{"formula": "InBiTe2", "sg": "R3m", "case": "Tl substituting for In, 1 in 7", "xc": "PBE0-1/3+SOC", "calculated width of the largest electronic gap close to E_F [eV]": 1.145, "calculated energy of the lowest unoccupied state relative to the highest occupied state [eV]": 1.145}
{"formula": "tetragonal BaTiN2", "sg": "P4/nmm", "case": "Nb_Ti center, substitution level 1/8", "xc": "HSE06", "calculated width of the largest electronic gap close to E_F [eV]": 1.317, "calculated energy of the lowest unoccupied state relative to the highest occupied state [eV]": 0.000}
{"formula": "triclinic hilgardite (Ca2H2B5O10Cl)", "sg": "P1", "case": "neutral Vac_H center (site 1 of 2), periodic cell with 40 atoms", "xc": "r2SCAN", "calculated width of the largest electronic gap close to E_F [eV]": 4.845, "calculated energy of the lowest unoccupied state relative to the highest occupied state [eV]": 0.920}
{"formula": "monoclinic B6P5Sb", "sg": "Cm", "case": "neutral Sb_P center (site 4 of 5), periodic cell with 48 atoms", "xc": "evGW0@r2SCAN", "calculated width of the largest electronic gap close to E_F [eV]": 1.099, "calculated energy of the lowest unoccupied state relative to the highest occupied state [eV]": 1.099}
{"formula": "reidite (ZrSiO4)", "sg": "I41/a", "experiment": "ZrSiO4 (phase not stated): band gap 6.5 eV (approximate)", "xc": "TPSS", "calculated width of the largest electronic gap close to E_F [eV]": 4.348, "calculated energy of the lowest unoccupied state relative to the highest occupied state [eV]": 4.348}
{"formula": "2H-WSe2", "sg": "P6_3/mmc", "case": "Te_W center, substitution level 1/8", "experiment": "WSe2 (P63/mmc): band gap 1.2 eV (n-type)", "xc": "DD-r2SCANH", "remark": "doubtful", "calculated width of the largest electronic gap close to E_F [eV]": 0.307, "calculated energy of the lowest unoccupied state relative to the highest occupied state [eV]": 0.307}
{"formula": "hexagonal FrCoF3", "sg": "P6_3/mmc", "xc": "r2SCAN+rVV10", "calculated width of the largest electronic gap close to E_F [eV]": 0.730, "calculated energy of the lowest unoccupied state relative to the highest occupied state [eV]": 0.730}
{"formula": "monoclinic In3Ga2AlSb6", "sg": "P2", "case": "Mg_Ga center, substitution level 1/4", "xc": "HSE06", "calculated width of the largest electronic gap close to E_F [eV]": 0.579, "calculated energy of the lowest unoccupied state relative to the highest occupied state [eV]": 0.000}